| compound | symmetry | functional | remark | E_form [eV atom⁻¹] |
|---|---|---|---|---|
| YLuGe₂O₇ | #5 | r2SCAN | - | -2.9 |
| SrHfTa₂O₈ | #8 | PBEsol | - | -3.1 |
| ZrTiSi₂ | #31 | PBE | - | -0.8 |
| Sn2GeSe6 | R-3 | MS2 | doubtful: it includes the strain energy of another functional's geometry | -0.3 |